First-principles data

NbCo₃Si₂ (No. 123) (lattice parameters set to NbCo₃Al₂ values) was studied in LDA (remark: doubtful: the smearing may have much effect on the result), where its total magnetic moment per atom equals 0.00 μB/atom.
TiMnO₄ (No. 14) was studied in PBEsol, where its total magnetic moment per atom equals 0.00 μB/atom.
Within r²SCAN, Fe₃Cu (No. 221) is found to have a total magnetic moment per atom of 2.10 μB/atom.
Within r²SCAN, MnGeSe₄ (No. 12) is found to have a total magnetic moment per atom of 0.47 μB/atom.
Within PBEsol, MnPb₄ (No. 69) (remark: not the ground state) is found to have a total magnetic moment per atom of 0.00 μB/atom.
Within PBEsol, Co₅PdGe₃ (No. 38) is found to have a total magnetic moment per atom of 0.47 μB/atom.
MnIn12 (Im-3) (at 2 GPa) was studied in PBEsol, where its total magnetic moment per atom equals 0.23 μB/atom.
Within r²SCAN, Mn₄Ni₅ (No. 139) (biaxial ε∥ = -1.5%, (001) plane) (remark: not the ground state) is found to have a total magnetic moment per atom of 2.01 μB/atom.
Within r²SCAN, MnRuRhGe (No. 216) (biaxial ε∥ = -2%, (001) plane) is found to have a total magnetic moment per atom of 1.02 μB/atom.
CrPt₃S₈ (No. 12) was studied in HSE06, where its total magnetic moment per atom equals 0.22 μB/atom.
MgCoPI (No. 25) was studied in PBEsol (remark: doubtful: it relaxed to a cell whose proportions differ from the given one's by over 8%), where its total magnetic moment per atom equals 0.42 μB/atom.
Within mTASK, MnCu₂Ga (No. 123) is found to have a total magnetic moment per atom of 0.00 μB/atom.